DFT results

With DFT (LDA), we obtain for TaGeTe4 in Cmc21 a density of states within about 0.4 eV of the Fermi level of 0.415 states/eV per atom.
Calculations on La2Zn3Ga2 in C2/m with r²SCAN+SOC yield a density of states within about 0.4 eV of the Fermi level of 0.549 states/eV per atom.
Calculations on the neutral vanadium vacancy in VCl3 (vanadium(III) chloride) in P-31m, no. 162 (supercell of 24 atoms) with rVV10 yield a density of states within about 0.4 eV of the Fermi level of 0.702 states/eV per atom, a spin polarisation near the Fermi level of 99.78 %, a net spin moment of the cell of 7 μB and a largest spin moment on one atom of 1.643 μB.
Calculations on a substitutional Pd impurity at the Au site in Mg4AuZn3 in R-3m, no. 166 (1 in every 4 substituted) with vdW-DF2 yield a density of states within about 0.4 eV of the Fermi level of 0.335 states/eV per atom.
Calculations on a substitutional Sb impurity at the vanadium site in C15 TaV2 (1 in every 16 substituted) with DFT (LDA) yield a density of states within about 0.4 eV of the Fermi level of 0.982 states/eV per atom.
With rVV10, we obtain for Sb substituting for S (site 1 of 4) in SnMoS2Se2 in P1 (1 in 12) a density of states within about 0.4 eV of the Fermi level of 0.397 states/eV per atom.
Calculations on the neutral Pd vacancy (site 2 of 3) in Lu3Pd4 in R-3, no. 148 (supercell of 28 atoms) with HISS yield a density of states within about 0.4 eV of the Fermi level of 0.371 states/eV per atom.
Calculations on a substitutional Li impurity at the Zn site in Sc2Rh4ZnSn in R-3m, no. 166 (1 in every 4 substituted) with DFT-PBEsol yield a density of states within about 0.4 eV of the Fermi level of 0.238 states/eV per atom.
Calculations on Zr3MoRh2 in P-3m1, no. 164 with r²SCAN+SOC yield a density of states within about 0.4 eV of the Fermi level of 0.530 states/eV per atom.
With DFT-HSE06, we obtain for Cu2InS3 in Cm, no. 8 a density of states within about 0.4 eV of the Fermi level of 0.410 states/eV per atom.
Calculations on SrPdSb (11-20) in P63/mmc, no. 194 (d_slab = 6.7 Å) with DFT-r2SCAN yield a density of states within about 0.4 eV of the Fermi level of 0.883 states/eV per atom.
Calculations on the neutral Au vacancy (next to 1 Au, 1 Cu and 6 Sn) in AuCuInSn3 in P3m1, no. 156 (supercell of 36 atoms) with DFT-PBEsol yield a density of states within about 0.4 eV of the Fermi level of 0.400 states/eV per atom.
With WC, we obtain for Ca5InSi2 in Fmmm, no. 69 a density of states within about 0.4 eV of the Fermi level of 0.600 states/eV per atom.
Calculations on a substitutional Se impurity at the Sb site (site 3 of 3) in ordered Ga0.8Al0.2Sb in F222, no. 22 (1 in every 15 substituted) with TM yield a density of states within about 0.4 eV of the Fermi level of 0.393 states/eV per atom.
With DFT-r2SCAN, we obtain for Zr5Te4 in I4/m, no. 87 a density of states within about 0.4 eV of the Fermi level of 0.633 states/eV per atom.
Calculations on Pd20Te7 in R-3 with vdW-DF-cx yield a density of states within about 0.4 eV of the Fermi level of 0.456 states/eV per atom.
Calculations on a substitutional K impurity at the Sr site in Sr2CaPd4In3 in C222, no. 21 (1 in every 6 substituted) with HISS yield a density of states within about 0.4 eV of the Fermi level of 0.413 states/eV per atom.
Calculations on a substitutional Pb impurity at the Si site (site 1 of 4) in Si2CGe in Pmc21, no. 26 (1 in every 16 substituted) with DFT-PBEsol (remark: doubtful: the cell, or its vacuum, may be too small for this result) yield a density of states within about 0.4 eV of the Fermi level of 0.199 states/eV per atom.
Calculations on a neutral O interstitial in Pd5Cu5B2 in F-43m (24-atom cell) with BEEF-vdW yield a density of states within about 0.4 eV of the Fermi level of 0.337 states/eV per atom.
With r²SCAN+rVV10, we obtain for La3AuGa3Ge2 in P31m, no. 157 a density of states within about 0.4 eV of the Fermi level of 0.441 states/eV per atom.
Calculations on Ti5Si3 (pentatitanium trisilicide) in P63/mcm, no. 193 with TM yield a density of states within about 0.4 eV of the Fermi level of 0.694 states/eV per atom.
Calculations on Ti2Cr2CN3 in R-3m, no. 166 with MS-B86bl yield a density of states within about 0.4 eV of the Fermi level of 0.502 states/eV per atom, a spin polarisation near the Fermi level of 36.85 % and a largest spin moment on one atom of 2.436 μB.
With DFT-r2SCAN, we obtain for ordered Sr0.5Ca0.5Ag in P4/mmm, no. 123 a density of states within about 0.4 eV of the Fermi level of 0.661 states/eV per atom.
With r²SCAN+rVV10, we obtain for La6Ni4N6SbP3 in Amm2, no. 38 a density of states within about 0.4 eV of the Fermi level of 0.321 states/eV per atom.